At the PBEsol level, Si grain-boundary diffusion in fcc Cu along the Σ5 (310)[001] symmetric tilt boundary (remark: the same calculation in r2SCAN missed its lab check) shows an energy of the substitutional Si above the most stable state of Si there of 0.00 eV, an energy of the pair of substitutional Si and a vacancy on Cu sites above the most stable state of Si there of 0.57 eV and an energy of the Si interstitial or interstitialcy above the most stable state of Si there of 0.21 eV.